{"formula": "MgLa2Au3Ga4", "sg": "P-4m2", "case": "neutral La vacancy, 30-atom cell, from the pure elements", "xc": "SOGGA", "remark": "doubtful: it includes the strain energy of another functional's geometry", "formation energy [eV]": 4.37}
{"formula": "Sn6CuAu2Ni3", "sg": "No. 162", "case": "neutral Au interstitial, 36-atom cell", "xc": "DFT (r2SCAN)", "largest shift of a host atom [Å]": 2.613}
{"formula": "AuIn2", "sg": "Fm-3m", "case": "V substituting for Au, 1 in 8", "xc": "DFT (r2SCAN)", "density of states within about 0.4 eV of the Fermi level [states/eV per atom]": 0.389, "spin polarisation near the Fermi level [%]": 7.39, "net spin moment of the cell [μB]": 3.283, "largest spin moment on one atom [μB]": 2.795}
{"formula": "CsYCdBr6", "sg": "P312", "case": "(11-20) surface, 10.7 Å film", "xc": "DFT (PBEsol)", "electron affinity [eV]": 3.59}
{"formula": "FeTiK2O6", "sg": "No. 99", "case": "Pb atom occupying a Ti lattice site, 1 in 4", "xc": "DFT (PBEsol)", "density of states within about 0.4 eV of the Fermi level [states/eV per atom]": 0.325, "spin polarisation near the Fermi level [%]": 19.57, "net spin moment of the cell [μB]": 10.05, "largest spin moment on one atom [μB]": 1.937}
{"formula": "W2NbVO10", "sg": "No. 99", "case": "neutral vanadium-on-W antisite, 28-atom cell, from the pure elements", "xc": "vdW-DF-cx", "remark": "doubtful: it includes the strain energy of another functional's geometry", "formation energy [eV]": -1.93}
{"formula": "Zn5Cu4Ag", "sg": "No. 123", "case": "(110) surface, 6.0 Å film", "xc": "hybrid DFT (HSE06)", "density of states within about 0.2 eV of the Fermi level [states/eV per atom]": 0.264}
{"formula": "W3NbS3Se5", "sg": "No. 6", "case": "P atom occupying a S lattice site (site 2 of 3), 1 in 6", "xc": "PET-OMat-S (machine-learned potential)", "remark": "doubtful: it includes the strain energy of another functional's geometry", "substitution energy [eV]": 1.29}
{"formula": "Sn2Zn2Sr3", "sg": "No. 71", "case": "(010) surface, 12.0 Å film", "xc": "DFT (r2SCAN)", "computed band gap [eV]": 0.00}
{"formula": "GaFe4Ti5", "sg": "No. 123", "xc": "r²SCAN-L", "computed band gap [eV]": 0.00}
{"formula": "Ti2WB2", "sg": "P4/mbm", "case": "(100) surface, 9.0 Å film", "xc": "hybrid DFT (HSE06)", "work function [eV]": 3.87}
{"formula": "beta-Po", "case": "(10-11) surface, 13.1 Å film", "xc": "DFT-LDA", "remark": "doubtful", "computed band gap [eV]": 0.00, "lab value": "bulk Po (β, simple rhombohedral, R-3m): band gap = 0 eV (metallic, no gap)"}
{"formula": "Rh3Ti4", "sg": "No. 148", "case": "neutral Rh-on-Ti antisite (next to 7 Rh and 1 Ti), 28-atom cell", "xc": "HSE12s", "density of states within about 0.4 eV of the Fermi level [states/eV per atom]": 0.677}
{"formula": "Al2BAs3", "sg": "No. 119", "case": "neutral Al vacancy defect, 30-atom cell", "xc": "DFT (PBEsol)", "remark": "doubtful: the moment doesn't fit the electron count, so bands are partly filled on this k-mesh", "net spin moment of the cell [μB]": 0.543, "largest spin moment on one atom [μB]": 0.048}
{"formula": "Zn6S5Se", "sg": "No. 157", "case": "(10-10) surface, 5.7 Å film", "xc": "hybrid DFT (HSE06)", "electron affinity [eV]": 3.05}
{"formula": "AlPd5Ta", "sg": "No. 123", "case": "neutral Ta vacancy defect, 28-atom cell, from the pure elements", "xc": "PET-OMat-S (machine-learned potential)", "formation energy [eV]": 2.54}
{"formula": "Al5CuNi4", "sg": "No. 123", "case": "(101) surface, 8.5 Å film", "xc": "optB88-vdW", "work function [eV]": 4.26}
{"formula": "Zn7BeTe8", "sg": "No. 38", "xc": "SCAN+rVV10", "remark": "doubtful: it includes the strain energy of another functional's geometry", "formation energy [eV/atom]": -0.44}
{"formula": "CrMgRbCsH6", "sg": "No. 156", "xc": "hybrid DFT (HSE06)", "magnetic moment [μB/atom]": 0.20}
{"formula": "HfPo", "sg": "No. 194", "case": "(11-20) surface, 5.6 Å film", "xc": "r²SCAN+SOC", "density of states within about 0.4 eV of the Fermi level [states/eV per atom]": 0.646}
{"formula": "AsSeCl", "sg": "No. 186", "case": "nanosheet, 2 layers", "xc": "r²SCAN+D3(BJ)", "cleavage energy [J/m2]": 0.39}
{"formula": "In2PSb", "sg": "No. 164", "case": "(10-10) surface, 6.9 Å film", "xc": "HISS", "computed band gap [eV]": 0.00}
{"formula": "YTe2", "sg": "P4/nmm", "case": "(100) surface, 6.6 Å film", "xc": "HSE12s", "remark": "doubtful: it includes the strain energy of another functional's geometry", "surface energy [J/m2]": 0.66}
{"formula": "GaPdRh", "sg": "No. 107", "case": "neutral Rh-on-Ga antisite, 27-atom cell, from the pure elements", "xc": "DFT (r2SCAN)", "formation energy [eV]": 2.20}